Simulation summary

At the PBEsol level, a stack of monoclinic HfO2(010) between Mo(110) electrodes (interface no. 2) (remark: one small model of the interface; the same calculation in HSE06 failed its lab check) shows an electron barrier from the Fermi level to the oxide's CBM of 0.90 eV. According to HSE06, an amorphous ZrO₂ layer between Pt(111) electrodes (interface no. 1) (remark: one small model of the interface; run without spin; this method failed its lab check) has an electron barrier from the Fermi level to the oxide's CBM of 2.93 eV. At the HSE06 level, a metal–insulator–metal stack of a-HfO₂ between W(110) electrodes, with 6.2 more O atoms per nm² (interface no. 2) (remark: one small model of the interface; this method failed its lab check) shows an electron barrier from the Fermi level to the oxide's CBM of 1.34 eV. At the HSE06 level, a stack of monoclinic ZrO2(010) between TiN(001) electrodes with 5.5 more O per nm² (interface no. 2) (remark: one small model of the interface; this method failed its lab check) shows an electron barrier from the Fermi level to the oxide's CBM of 1.81 eV. At the PBEsol level, a TiN(001)/a-HfO₂/TiN(001) stack with 5.2 additional O atoms per nm² (interface no. 2) (remark: one small model of the interface; the same calculation in HSE06 failed its lab check) shows an electron barrier from the Fermi level to the oxide's CBM of 2.30 eV. According to LAK, an amorphous Al₂O₃ layer between Mo(110) electrodes (interface no. 2) (remark: one small model of the interface; the same calculation in HSE06 failed its lab check) has an electron barrier from the Fermi level to the oxide's CBM of 1.45 eV. At the HSE06 level, an amorphous Al₂O₃ layer between Pt(111) electrodes (interface no. 2) (remark: one small model of the interface; run without spin; this method failed its lab check) shows an electron barrier from the Fermi level to the oxide's CBM of 2.51 eV. At the LAK level, a TaN/a-Al₂O₃/TaN metal–insulator–metal (MIM) stack with (001) electrode faces (interface no. 1) (remark: one small model of the interface; the same calculation in HSE06 failed its lab check) shows an electron barrier from the Fermi level to the oxide's CBM of 0.37 eV. According to HSE06, a stack of orthorhombic Hf0.5Zr0.5O2 between W(001) electrodes (interface 2) (remark: one small model of the interface; this method failed its lab check) has an electron barrier from the Fermi level to the oxide's CBM of 1.59 eV. According to LAK, a stack of amorphous HfO2 and amorphous SiO2 between TiN(001) electrodes with 1.7 more O per nm² (interface 2 (with the amorphous SiO2)) (remark: one small model of the interface; the same calculation in HSE06 failed its lab check) has an electron barrier from the Fermi level to the oxide's CBM of 2.54 eV. According to PBEsol, a metal–insulator–metal stack of a-SiO₂ between W(110) electrodes, with 1.8 more O atoms per nm² (interface no. 2) (remark: one small model of the interface; the same calculation in HSE06 failed its lab check) has an electron barrier from the Fermi level to the oxide's CBM of 2.19 eV. At the r²SCAN level, a stack of amorphous HfO2 between Ru(0001) electrodes (interface 1) (remark: one small model of the interface; the same calculation in HSE06 failed its lab check) shows an electron barrier from the Fermi level to the oxide's CBM of 1.87 eV.